Simulation summary

Compound  Symmetry  Case  Theory  Remark  Result
In4GaAs2Sb3  Imm2  (100) surface, 4.4 Å film  HSE  -  VBM depth below vacuum 5.20 eV
PdIn2 (111)  Fm-3m  14.7 Å film  HISS  -  calculated band-gap energy 0.00 eV
Ca5MgS6  C2/m  -  r²SCAN  -  calculated direct band gap 3.550 eV
InGa2Al2P5  Cm  (010) surface, 5.9 Å film  HISS  -  EA 4.78 eV
SrCa2MgAu4  R-3m  In_Mg defect, 1 in 4  MS0  -  density of states N(E) averaged over approximately E_F ± 0.4 eV 0.482 states/eV per atom
HgCoC4N4S4  I-4  B_C defect, 25% B  AM05+U  -  net spin magnetisation per cell 4 μB; maximum local spin moment 2.905 μB
BaMg2AuZn  I4mm  (100) surface, 4.5 Å film  HSE  doubtful: it includes the strain energy of another functional's geometry  surface energy 0.65 J/m²
NbV3O8  C2/m  -  r²SCAN  -  mean nearest-neighbour (NN) distance of vanadium for a coordination number of 4 1.851 Å; mean nearest-neighbour (NN) distance of niobium for a coordination number of 4 2.004 Å
TaMo3S7Se  P3m1  neutral Se_S defect (site 3 of 7), 48-atom cell, from the pure elements  rVV10  -  ΔE_f 0.74 eV
Pb2HgO2Cl2 (110)  C2/m  3.7 Å film  SCAN+rVV10  -  calculated direct band gap 3.518 eV
Fe8N  -  slab model of the (101) surface, about 8 Å thick, with Co for the outermost Fe  HSE  -  calculated band-gap energy 0.00 eV
Pd4Cd5  I4/mmm  -  MACE-MPA-0 (machine-learned potential)  -  ΔE_f -0.31 eV/atom
dicobalt nitride  P-31m  -  HSE  -  calculated band-gap energy 0.00 eV
MgRuO4  -  (001) film, about 10 Å thick (on the ordered crystal's own axes)  GGA-PBEsol  -  WF 5.70 eV
Sr2Mg2Zn3AuGa4  Cm  -  GGA-PBEsol  -  density of states N(E) averaged over approximately E_F ± 0.4 eV 0.392 states/eV per atom; ΔH_mix relative to SrMgZn2Ga2 (P-3m1) and SrMgAu2Ga2 (P-3m1) 0.793 meV per atom
CsCrP2S7  C2  -  r²SCAN  -  maximum local spin moment 2.846 μB
Cd2Cu3Si  P63/mmc  -  GGA-PBEsol  -  ΔE_f -0.04 eV/atom
LaRh4Ge2 (100)  P42/mnm  11.6 Å film  HSE  -  WF 4.46 eV
Pt3Pd2Zn4 (11-20)  P-3m1  8.5 Å film  PET-MAD-S 1.6 (machine-learned potential)  -  surface energy 1.44 J/m²
Ti4SnPN2  P-6m2  (11-20) surface, 4.7 Å film  HSE  -  WF 3.71 eV
Sr5Ga2Al3Sn  P-6m2  neutral Al-on-Ga antisite, 33-atom cell  HSE  -  density of states N(E) averaged over approximately E_F ± 0.4 eV 0.292 states/eV per atom
MgIrGe  P4/nmm  (001) surface, 12.3 Å film  LDA  -  WF 3.60 eV
TaNb2WCo12  P3m1  -  BEEF-vdW  -  density of states N(E) averaged over approximately E_F ± 0.4 eV 0.994 states/eV per atom
Bi2SeS3  Cm  -  HSE06+D3  -  volumetric mass density 6.575 g/cc; nearest-neighbor distance averaged over all atoms 2.458 Å; lattice parameter a 16.09 Å; b 4.049 Å; unit-cell edge length c 11.61 Å; angle β between the conventional lattice vectors a and c 127.6 °